Computed values

bare TiC(100), reaction MoF6 → MoF4* + F* + F* (in which further bonds part too), 1.21 nm² cell, gas at 10 Pa
functional: transition-state theory on r²SCAN+rVV10
remark: this method missed its lab check on sticking probabilities; a lower path may exist; other bonds change too; the saddle covers only part of the step; the saddle may be that of another motion
log10(r_net / s⁻¹) per site at 150 °C, competing reactions neglected: 4.2
log10(r_net / s⁻¹) per site at 250 °C, competing reactions neglected: 4.2
log10(r_net / s⁻¹) per site at 350 °C, competing reactions neglected: 4.2
log10(r_net / s⁻¹) per site at 450 °C, competing reactions neglected: 4.1